Calculated properties

1. (0001)-oriented β-Si$_{3}$N$_{4}$ with 6.0 NH$_{2}$ and 6.0 NH surface species per nm², band of the C-H stretch of CH3 bonded to N (one mode per cell) at the reacting site before the step N-Hf(NH2)(NEtMe)2* + NH3 → N-Hf(NH2)2(NEtMe)* + HNEtMe (earlier: Hf(NEtMe)4 binds at N-H and loses NEtMe as HNEtMe, then NH3 replaces the grafted group's NEtMe with NH2, releasing HNEtMe), 1.5 nm² surface cell: r²SCAN+rVV10 mean internuclear distance r of the bonds taking part in the stretch 1.093 Å, Cartesian IFC between the bonded atoms in the bond direction 29.5 eV/Å²
2. Si_Hf at the (110) twin boundary in monoclinic HfO$_{2}$, charge state q = 0, one solute per 1.15 nm² of boundary: HSE (remark: not checked against measurements) lowest segregation energy, referenced to a substitutional site in bulk HfO$_{2}$ (negative values favour segregation) -1.20 eV